DFT results

Calculations on the (110) surface plane of lanthanum aluminum germanide LaAlGe (I41md) (thickness t = 4.6 Å) with MACE-MPA-0 (machine-learned potential) yield a surface energy σ of 0.92 J/m^2.
With PET-OMAD-S (machine-learned potential), we obtain for the (100) surface of BaLi2GeS4 (I-42m) (13.4 Å film) a surface energy σ of 0.44 J/m^2.
With rigid-ion Morse (force field), we obtain for the (001) surface of Ba2ZnO3 (C2/c) (6.2 Å film) a surface energy σ of 0.92 J/m^2.
With PBEsol, we obtain for the (010) surface of WTiO4 (Cmmm) (3.4 Å film) a surface energy σ of 1.18 J/m^2.